With r2SCAN+rVV10, we obtain for HBr adsorbed on bare Si0.5Ge0.5(100), with buckled dimers (p(2×2)) (coverage 0.82 per nm², intact) (remark: one random arrangement of the alloy; at best metastable, as a reacted form is lower in r2SCAN+rVV10) a shortest bond from adsorbate H to surface Ge of 2.14 Å and a largest-magnitude change in Br-H bond length on adsorption (signed) of 0.081 Å.